2H-MoSe₂, Cl(Se); HSE06; d_min(Cl–Mo), q = 0: 2.46 angstrom; Cl off-site displacement, q = 0: 0.07 angstrom; d_min(Cl–Mo), q = -1: 2.53 angstrom; Cl off-site displacement, q = -1: 0.03 angstrom